Computed values

| Crystal | Space group | Case | Theory | Remark | ⁹³Nb NQCC [MHz] |
|---|---|---|---|---|---|
| monoclinic ZrO2 | P2_1/c | Nb_Zr–F_i center, charge +1, spin 1/2, about C1 symmetry, nucleus: Nb with 7 O at 1.91 to 2.33 Å, part of the defect, 3.91 Å from the atom with the most spin | DD-PBE0 on HSE06 geometries | not checked against measurements; a lower, rearranged state exists | -81.0 |
| monoclinic HfO2 | - | Nb_Hf–Zr_Hf center, charge 0, spin 1/2, about C1 symmetry, nucleus: Nb with 7 O at 2.00 to 2.26 Å, part of the defect and with the most spin | DD-PBE0 on HSE06 geometries | not checked against measurements | 122 |